Simulation summary

Calculations on rhombohedral Cd4Zn3S5Te2 in R3m, No. 160 with PET-OMat-S+D3(BJ) (machine-learned potential) yield a bulk modulus K of 54 GPa.

With PET-OMat-S (machine-learned potential), we obtain for rhombohedral Ga7P5Sb2 in R3m, No. 160 a bulk modulus K of 62 GPa.

Calculations on AsSBr in P21/m with MACE-MPA-0+D3(BJ) (machine-learned potential) yield a bulk modulus K of 23 GPa.

Calculations on monoclinic BaSrMo2O8 in Pm, No. 6 with DFT (PBEsol) yield a bulk modulus K of 44 GPa.

Calculations on WC-type ZrTe with DFT (r2SCAN) yield a bulk modulus K of 100 GPa.

With PET-OMat-S (machine-learned potential), we obtain for tetragonal YIn4P5 in I-4m2, No. 119 a bulk modulus K of 57 GPa.

With MACE-MPA-0+D3(BJ) (machine-learned potential), we obtain for monoclinic K2Ag2ZrSe4 in C2/m, No. 12 a bulk modulus K of 37 GPa.

With SevenNet-0+D3(BJ) (machine-learned potential), we obtain for tetragonal ZnIn2ZrN4 in I-4, No. 82 a bulk modulus K of 130 GPa.

With DFT (PBEsol), we obtain for tetragonal LaMo2Si2C in P4/mmm, No. 123 a bulk modulus K of 180 GPa.

With MACE-MPA-0 (machine-learned potential), we obtain for tetragonal Mg2Hf2Ti in I4/mmm, No. 139 a bulk modulus K of 66 GPa.

With DFT (PBEsol), we obtain for orthorhombic Ca5SSe4 in Immm, No. 71 a bulk modulus K of 54 GPa.

Calculations on NbWMo2 in F-43m with hybrid DFT (HSE06) yield a bulk modulus K of 272 GPa.

Calculations on rhombohedral V2MoN3 in R32, No. 155 with PET-OMAD-S (machine-learned potential) yield a bulk modulus K of 326 GPa.

Calculations on monoclinic InZn4Al2 in C2/m, No. 12 with DFT (PBEsol) yield a bulk modulus K of 71 GPa.

Calculations on orthorhombic Ca2RhAgGa in Imm2, No. 44 with DFT (PBEsol) yield a bulk modulus K of 66 GPa.

With PET-OMat-S (machine-learned potential), we obtain for TiMoGeSi3 in C2 a bulk modulus K of 164 GPa.

Calculations on tetragonal Ta2RhCo in P4/mmm, No. 123 with PET-OMat-S (machine-learned potential) yield a bulk modulus K of 215 GPa.

Calculations on CdLa2PbO6 in R3 with DFT (PBEsol) yield a bulk modulus K of 102 GPa.

With PET-OMAD-S (machine-learned potential), we obtain for trigonal RuCuAl4 in P3m1, No. 156 a bulk modulus K of 108 GPa.

Calculations on orthorhombic Hf2N2Se in Immm, No. 71 with DFT (PBEsol) yield a bulk modulus K of 134 GPa.

Calculations on tetragonal MgCu2SnSe4 in I-4, No. 82 with DFT (PBEsol) yield a bulk modulus K of 60 GPa.

Calculations on monoclinic KNaIn2I4 in P2/m, No. 10 with PET-OMAD-S (machine-learned potential) yield a bulk modulus K of 15 GPa.

With PET-MAD-S 1.6 (machine-learned potential), we obtain for monoclinic GaAlB2P4 in Cm, No. 8 a bulk modulus K of 109 GPa.

With DFT (PBEsol), we obtain for tetragonal B2NP in I-42d, No. 122 a bulk modulus K of 243 GPa.

With PET-OMat-S (machine-learned potential), we obtain for rhombohedral Zr3Bi2 in R-3m, No. 166 a bulk modulus K of 75 GPa.

Calculations on monoclinic ZnMg3SeTe2S in Pm, No. 6 with DFT (PBEsol) yield a bulk modulus K of 46 GPa.

Calculations on CdHg5S2Te4 in P3m1 with N12 yield a bulk modulus K of 40 GPa.

Calculations on TiTa2Ge2Si4 in C222 with MACE-MPA-0 (machine-learned potential) yield a bulk modulus K of 199 GPa.

With SevenNet-l3i5 (machine-learned potential), we obtain for tetragonal HfCuAl in P4/nmm, No. 129 a bulk modulus K of 128 GPa.

With EAM (force field), we obtain for FeMoAl in P-3m1 (remark: not the ground state; doubtful: it relaxed to a cell whose proportions differ from the given one's by over 8%) a bulk modulus K of 121 GPa.

Calculations on VPtAl in F-43m with DFT (PBEsol) yield a bulk modulus K of 171 GPa.

Calculations on Nb4TaTi3Si4 in C2/m with DFT (PBEsol) yield a bulk modulus K of 182 GPa.